DFT results

Calculations on In2(CN2)3 (space group R-3c) with r²SCAN with the gap of HSE06, with independent particles yield a maximum refractive index over all polarization directions at a wavelength of 1310 nm of 2.39.
Calculations on KBePO4 (space group Pna2_1) with r²SCAN with the gap of HSE06, with independent particles yield a maximum refractive index over all polarization directions at a wavelength of 1310 nm of 1.56.
With r²SCAN with the gap of HSE06, with independent particles, we obtain for orthorhombic MgSiN2 (space group Pna2_1) a maximum refractive index over all polarization directions at a wavelength of 1310 nm of 1.98.
With r²SCAN with the gap of HSE06, with independent particles, we obtain for Cu2BeSiTe4 (space group I-4) a maximum refractive index over all polarization directions at a wavelength of 1310 nm of 3.17.
Calculations on AuInSe2 (space group I-42m) with r²SCAN with the gap of HSE06, with independent particles yield a maximum refractive index over all polarization directions at a wavelength of 1310 nm of 2.66.
With r²SCAN with the gap of HSE06, with independent particles, we obtain for T2-MgAl2C2 (space group P-3m1) a maximum refractive index over all polarization directions at a wavelength of 1310 nm of 2.78.
With r²SCAN with the gap of HSE06, with independent particles, we obtain for Sr3As4 (space group Fdd2) a maximum refractive index over all polarization directions at a wavelength of 1310 nm of 3.68.
Calculations on Cu2HgSiSeS3 (space group Cm) with r²SCAN with the gap of HSE06, with independent particles yield a maximum refractive index over all polarization directions at a wavelength of 1310 nm of 2.86.
Calculations on chalcopyrite CuInS2 (space group I-42d) with r²SCAN with the gap of HSE06, with independent particles yield a maximum refractive index over all polarization directions at a wavelength of 1310 nm of 2.87.
With r²SCAN with the gap of HSE06, with independent particles, we obtain for AgMg2InS4 (space group Cm) a maximum refractive index over all polarization directions at a wavelength of 1310 nm of 2.23.
With r²SCAN with the gap of HSE06, with independent particles, we obtain for Cu2CdSiTeS3 (space group Pmn2_1) a maximum refractive index over all polarization directions at a wavelength of 1310 nm of 2.80.
With r²SCAN with the gap of HSE06, with independent particles, we obtain for Ba2Cu2S3 (space group C2/m) a maximum refractive index over all polarization directions at a wavelength of 1310 nm of 2.49.
Calculations on AcAgSe2 (space group P2_1/c) with r²SCAN with the gap of HSE06, with independent particles yield a maximum refractive index over all polarization directions at a wavelength of 1310 nm of 2.81.
Calculations on 2H-SnS2 (space group P-3m1) with r²SCAN with the gap of HSE06, with independent particles yield a maximum refractive index over all polarization directions at a wavelength of 1310 nm of 2.75.
Calculations on Cu2SiS3 (space group Cmc2_1) with r²SCAN with the gap of HSE06, with independent particles yield a maximum refractive index over all polarization directions at a wavelength of 1310 nm of 2.75.